According to r²SCAN, Ba1 C1 Cu1 F2 O3 [Pbcm] has a bulk over shear modulus of 1.95, a longitudinal sound speed of 4.89 km/s, a transverse sound speed of 2.70 km/s, a mean sound speed of 3.01 km/s, a Debye temperature of 386 K and a minimum lattice thermal conductivity of 1.1 W/(m K).
According to r²SCAN, Ca3 Ni3 Zn1 [Cmcm] (remark: metallic, and in good metals electrons carry most of the heat) has a bulk over shear modulus of 2.12, a longitudinal sound speed of 4.73 km/s, a transverse sound speed of 2.54 km/s, a mean sound speed of 2.84 km/s, a Debye temperature of 313 K and a minimum lattice thermal conductivity of 0.75 W/(m K).